{"formula": "pristine TiN (100) facet", "case": "N atom (bonded to 3 Si, and to Ti of the surface) of intact adsorbed trisilylamine, at a coverage of 0.86/nm²", "xc": "r2SCAN ΔSCF on r2SCAN+rVV10 geometries", "remark": "not checked against measurements; at best metastable, as a reacted form is lower", "shift in N 1s core ionisation energy (binding energy plus adsorbate-free surface work function) relative to nitrogen attached to 3 Si in SiH3(NSi2H6) gas [eV]": -2.03, "initial-state N 1s binding energy shift (vs. N bound to 3 Si in gaseous SiH3(NSi2H6), work function of the adsorbate-free surface added) [eV]": 0.34, "screening contribution ΔE_scr to the N 1s XPS shift from N with 3 Si nearest neighbours in SiH3(NSi2H6) vapour, after adding the surface's pre-adsorption work function [eV]": -2.37}
{"formula": "a-SiO2 (4.1 OH/nm²)", "case": "reaction WF6 → WF5* + F* at a full inhibitor layer of acetic acid (bound by AcOH + OH* → C2H3O2* + H2O; 3.4 per nm²), less one molecule per cell,, 1.45 nm² surface unit cell, gas-phase pressure of 10 Pa", "xc": "transition-state theory on rev-vdW-DF2//r2SCAN+rVV10", "remark": "not checked against measurements; one patch of a glass that a learned potential made; the slab has a lower form; with estimated vibrations", "log10 of the surface reaction rate constant relative to the adsorbed state, k in s⁻¹, T = 400 °C": 1.8}
{"formula": "the reaction Rh(CH2CHCH2)3* → Rh(CH2CHCH2)2(CH2CCH2)* + H* on Si-terminated MnP-type RhSi(011) (axes b < a < c)", "xc": "optB88-vdW//rev-vdW-DF2", "remark": "the same calculation in rev-vdW-DF2 missed its lab check", "activation energy from the adsorbed reactant [eV]": 0.93, "energy of the activated complex relative to the reactant in the gas phase [eV]": -0.49}
{"formula": "polar orthorhombic (Pca21) ZrO2 with Gd on 6.25% of the cation sites, Ge on 3.12% of the cation sites and compensating vacancies on 1.56% of the O sites", "case": "stress-free, one quasi-random Zr29Gd2GeO63 cell, uniform polarization reversal through the tetragonal structure", "xc": "GGA-PBEsol", "remark": "not checked against measurements", "total energy change on polarization reversal with the dopant configuration frozen [meV per formula unit]": 21.7, "P_s = ΔP/2 along the c axis [μC/cm²]": 45.0}
{"formula": "reaction Rh(CH2CHCH2)* + O* → Rh(CH2CHCH)* + OH* on the Rh(111) surface", "xc": "RPBE//rev-vdW-DF2", "remark": "this method puts whole depositions too far uphill", "reaction energy with each species adsorbed separately [eV]": 0.61}
{"formula": "gaseous TiCp⁻", "case": "triplet, anion of: (cyclopentadienyl)titanium", "xc": "ωB97X-D3(BJ)", "remark": "a ground state's spin is unsure", "zero-point energy [eV]": 2.254}
{"formula": "otherwise H-passivated Si(001) 2×1 strained −3.0% in plane", "case": "reaction Cl* + H* → HCl(g) (recombinative desorption; both atoms leave one Si atom) with both atoms from the first of two neighbouring top atoms that aren't dimerised (SiH-Cl and SiH-H), periodic surface cell, 2.22 nm²", "xc": "ωB97M-V//r2SCAN+rVV10 with a CCSD(T) cluster correction", "remark": "not checked against measurements", "reaction energy ΔE_r to the isolated products [eV]": 2.45, "reaction energy to the adsorbed products, before desorption [eV]": 2.26, "desorption energy E_des (gaseous product) [eV]": 0.19}
{"formula": "3C-SiC", "sg": "F-43m", "case": "La on Si's site, with the pure elements as reservoirs", "xc": "rev-vdW-DF2 with HSE06 band edges", "remark": "not converged with the cell's size; not checked against measurements", "E_form (E_F at midgap) [eV]": 6.27, "most stable charge state with the Fermi level at midgap [e]": 0.00}
{"formula": "InGaZnO4 (amorphous)", "case": "O atom (bonded to 2 In, 1 Ga and 1 Zn; 3.86 Å from the defect) at an O vacancy holding two H (charge +2; as one H on metal and a hydroxyl; the missing O was bonded to 1 In, 1 Ga and 1 Zn; nearest metals Ga at 1.8 Å, In at 2.4 Å, Zn at 2.5 Å, Zn at 3.0 Å and Ga at 3.6 Å)", "xc": "HSE06 on r2SCAN geometries", "remark": "such values missed their lab check; a learned potential made the glass", "¹⁷O C_Q [MHz]": 2.57}
{"formula": "pair of neutral He and Hf atoms in vacuum", "case": "lowest-lying state found, rV(r)/(Z_1Z_2) in atomic units", "xc": "scalar-relativistic r2SCAN", "remark": "not checked against measurements", "screening function of the repulsive pair potential at 0.1 Å": 0.432, "screening function of the repulsive pair potential at 0.125 Å": 0.370, "screening function of the repulsive pair potential at 0.15 Å": 0.318, "screening function of the repulsive pair potential at 0.2 Å": 0.236, "screening function of the repulsive pair potential at 0.25 Å": 0.178, "screening function of the repulsive pair potential at 0.3 Å": 0.139}
{"formula": "bare W(110)", "case": "reaction Zr(NMe2)4 → C8H23N4Zr* + H* (by C-H scission; Zr(NMe2)4 = tetrakis(dimethylamido)zirconium) at a full inhibitor layer of bis(dimethylamino)dimethylsilane (bound by SiMe2(NMe2)2 → SiC4H12N* + C2H6N*; 1.3 per nm²), 1.48 nm² cell, gas at 10 Pa", "xc": "transition-state theory on rev-vdW-DF2//r2SCAN+rVV10", "remark": "not checked against measurements; with estimated vibrations", "E_a(from adsorbed state, 250 °C) in the Arrhenius rate law [eV]": 1.39, "log10 of the surface reaction rate constant relative to the adsorbed state, k in s⁻¹, T = 250 °C": -5.5, "base-10 logarithm of the reactive sticking coefficient, 250 °C": -19.1}
{"formula": "a-HfO2 (6.7 OH/nm²)", "case": "reaction O-H* + Hf(NEtMe)4 → O-Hf(NEtMe)3* + HNEtMe (Hf(NEtMe)4 = tetrakis(ethylmethylamido)hafnium) at a full inhibitor layer of trimethoxy(propyl)silane (bound by Si(nPr)(OMe)3 + H* → SiC5H13O2* + CH4O; 2.5 per nm²), less one molecule per cell,, simulation cell cross-section 1.19 nm²", "xc": "ωB97M-V//r2SCAN+rVV10", "remark": "not checked against measurements; one patch of a glass that a learned potential made", "E_TS − E(separated reactants) [eV]": 0.16, "ΔE‡ shift of the TS level by the inhibitor (inhibited − uninhibited, best site on each) [eV]": 2.41, "ΔE_r for forming the adsorbed products from the non-interacting reactants [eV]": -1.08, "ΔE_r for non-interacting reactants going to non-interacting products [eV]": -0.74}